r2SCAN + T-matrix and Boltzmann transport predicts that a Fe$_\text{Si}$ center in 4H-SiC (4H polytype, hexagonal (h) Si site, charge -1, 5 unpaired electrons, no free-carrier scattering, 1e20 defects/cm³) (remark: this method missed its lab check on dopants that give free carriers; the defect's scattering is probably a little low; leaves out scattering by the defect's spin or reorientation) has a lattice thermal conductivity perpendicular to the c axis at 300 K of 238 W/m·K and a phonon thermal conductivity parallel to the c-axis at T = 300 K of 210 W/m·K.